Computed values

r²SCAN gives the potassium ruthenium oxide KRuO₃ in P2₁/c (+0.5% (001) biaxial strain) a largest spin moment on one atom of 0.492 μB, an energy relative to the unstrained cell of 0.162 meV/atom and a mean in-plane stress, positive in tension of 0.289 GPa.
PBEsol gives ZnN6 in C2 (at 2 GPa) a median energy of the optical transitions of 5.705 eV.
HSE06 gives β-CdUO₄ a computed smallest direct gap of 3.903 eV.
r²SCAN predicts that the strontium tantalum oxide SrTa₂O₆ in P4/mmm (-1% (001) biaxial strain) has an onset of strong absorption (10 per μm) of 3.960 eV, a reflectance at 589 nm of 14.79 %, a refractive index at 589 nm of 2.250, an extinction coefficient at 589 nm of 0.000, a refractive index at 193 nm of 2.220 and an extinction coefficient at 193 nm of 1.606.